DFT results

r²SCAN+SOC gives B2 AuZn (Pm-3m, cubic) a DOS within ~0.2 eV of E_F of 0.225 states/eV per atom and a Fermi velocity averaged over the Fermi surface of 14.90 10⁵ m/s.

HSE06 hybrid DFT gives ordered In0.5Ga0.5P (P3m1, trigonal) a calculated lowest direct bandgap of 1.505 eV. In the lab, In0.5Ga0.5P (alloy, F-43m) shows a band gap of 1.98 eV.

LDA+SOC predicts that ordered Sc0.5In0.5N (P4/mmm, tetragonal) (remark: doubtful) has an electron effective mass of 0.12 m₀.

DFT (PBEsol) gives TaSnSi8C10 (R3m, rhombohedral) an enthalpy of formation of 0.0 eV atom⁻¹.

PET-OMAD-S+D3(BJ) (machine-learned potential) gives MoSSe (Cm, monoclinic) (under 1 GPa pressure) a volume of 17 Å³ per atom.

SevenNet-l3i5 (machine-learned potential) gives ordered AgAl0.5Ga0.5Se2 (Ama2, orthorhombic) an enthalpy of formation of -0.5 eV atom⁻¹.

SevenNet-l3i5 (machine-learned potential) gives Rh6B2Sn5 (P-62m, hexagonal) (uniaxial strain ε = +1.6% along [11-20]) a total energy per atom referenced to zero strain of 1.347 meV atom⁻¹ and a uniaxial tensile stress (negative in compression) of 1.593 GPa.

HSE06 hybrid DFT gives FeB2 (Pnma) (-1% biaxial strain in the (010) plane) a calculated lowest direct bandgap of 1.384 eV.

PET-MAD-S 1.6 (machine-learned potential) gives a 2D sheet of RuOCl2 (+1% equibiaxial in-plane strain) a softest optical mode frequency at q = 0 (negative if unstable) of 134.0 cm-1.

DFT (PBEsol) gives Nb2C (P-3m1, trigonal) (biaxial ε_∥ = +0.5%, (0001) plane) a DOS within ~0.2 eV of E_F of 0.493 states/eV per atom, a total energy per atom referenced to zero strain of 1.044 meV atom⁻¹ and a direction-averaged in-plane stress σ_ip (positive for tension) of 2.404 GPa.

r2SCAN meta-GGA predicts that PtNi3Al4 (P4/mmm, tetragonal) (uniaxial strain ε = -4.5% along [110]) has a DOS within ~0.2 eV of E_F of 0.414 states/eV per atom.

DFT (PBE) predicts that PbBi (C2/m, monoclinic) (uniaxial strain ε = +0.5% along [100]) has a DOS within ~0.2 eV of E_F of 0.548 states/eV per atom, a total energy per atom referenced to zero strain of 0.042 meV atom⁻¹ and a uniaxial tensile stress (negative in compression) of 0.061 GPa.

revPBE gives VFe5Co4 (P4/mmm, tetragonal) (remark: doubtful) a DOS within ~0.2 eV of E_F of 0.799 states/eV per atom, an electron spin polarization in an energy window around E_F of -41.35 % and a maximum spin magnetic moment on a single atom of 2.738 μB.

MACE-MPA-0 (machine-learned potential) predicts that BaPbTi2S6 (P4/mmm, tetragonal) has a volume of 22 Å³ per atom.

revPBE gives ZrO2 (P42/nmc, tetragonal) (biaxial ε_∥ = -1.2%, (110) plane) (remark: doubtful) an orientationally averaged effective hole mass (harmonic average) of 1.630 m₀.

PBE+D3(BJ) gives InVP2Br2 (P-6m2) (-2% uniaxial strain along [1-100]) a unit-cell parameter a of 3.623 Å, a lattice parameter c of 11.76 Å, a density of 4.739 g/cc, an average distance from each atom to its closest neighbor of 2.597 Å, a minimum distance from V to its nearest neighbors of 2.379 Å and a distance from vanadium to the furthest atom in its first coordination sphere of 2.391 Å.

SevenNet-0 (machine-learned potential) gives CuTaS3 (Pnma) (-2% biaxial strain in the (001) plane) a total energy per atom referenced to zero strain of 3.540 meV atom⁻¹ and a direction-averaged in-plane stress σ_ip (positive for tension) of -1.401 GPa.

HSE06@PBE gives Cd2AlNbS6 (R3, rhombohedral) (biaxial ε_∥ = +1.5%, (11-20) plane) a calculated band gap of 2.1 eV.

DFT (PBEsol) predicts that CuMnSe2 (P3m1) has a DOS within ~0.2 eV of E_F of 0.518 states/eV per atom, a Fermi velocity averaged over the Fermi surface of 3.757 10⁵ m/s, an electron spin polarization in an energy window around E_F of 56.85 % and a maximum spin magnetic moment on a single atom of 4.102 μB.

DFT (PBE) predicts that AuTlO2 (R-3m, rhombohedral) has a DOS within ~0.2 eV of E_F of 0.302 states/eV per atom and a Fermi velocity averaged over the Fermi surface of 3.186 10⁵ m/s.

PBE0@PBE predicts that Cd2Mg6S5Se3 (P3m1) (-1.5% biaxial strain in the (0001) plane) has a calculated lowest direct bandgap of 2.957 eV.

r2SCAN meta-GGA predicts that Ni3Al4 (C2/m, monoclinic) (keeping the Ni3Sn4 lattice) has a DOS within ~0.2 eV of E_F of 0.514 states/eV per atom.

AM05 predicts that Bi2RuFeO6 (C2/m, monoclinic) (under 3 GPa pressure) has a net spin moment of 0.4 μ_B/atom.

r2SCAN meta-GGA predicts that Hf3TiAl2C2 (P-3m1) (+1.5% biaxial strain in the (0001) plane) (remark: doubtful) has a total energy per atom referenced to zero strain of 7.553 meV atom⁻¹.